Simulation summary

Calculations on O on Te's site in SiAsTe3 (space group R-3) (in the growth that favours it most) with r²SCAN+rVV10 with HSE06 band edges (remark: further charges may be stable) yield a formation energy with Fermi level in mid gap of 2.61 eV.

With r²SCAN+rVV10 with HSE06 band edges, we obtain for a Mg antisite on the In site in MgInAlTe4 (space group I-4) (optimal growth conditions for forming the defect) (remark: further charges may be stable) a formation energy with Fermi level in mid gap of 0.32 eV.

Calculations on Sn on In's site in CdInAsS (space group R3m) (in the growth that favours it most) with r²SCAN+rVV10 with HSE06 band edges yield a formation energy with Fermi level in mid gap of -0.18 eV.

With r²SCAN with HSE06 band edges, we obtain for Dy-site Ca in dysprosium oxide (space group P-3m1) (optimal growth conditions for forming the defect) a formation energy with Fermi level in mid gap of -0.58 eV.